Computed values

transition-state theory on optB88-vdW//r²SCAN+rVV10 (no better than guessing on published processes) predicts that the initial uptake of HfCl4 after the inhibitor iodoethane (100 Pa; a full layer wherever it stays) on clean Cu(111) vs. amorphous HfO2 with 6.7 OH/nm² (at 10 Pa precursor) (remark: r2SCAN+rVV10 missed its lab check on sticking probabilities; first steps on ideal surfaces, not a film's selectivity; one patch of a glass that a learned potential made; the limits are for a further step that takes 1 s or no time; this approach missed its lab check on selectivity; uptake on HfO2 may be too high) has a lower bound on log10 of the ratio of uptake rates, Cu(111) to HfO2, at 150 °C of -8.1, a lower bound on log10 of the ratio of uptake rates, Cu(111) to HfO2, at 250 °C of -9.5, an upper bound of log_10(r_Cu(111)/r_HfO2), r = uptake rate, at 150 °C of 0.0 and an upper bound of log_10(r_Cu(111)/r_HfO2), r = uptake rate, at 250 °C of 0.1.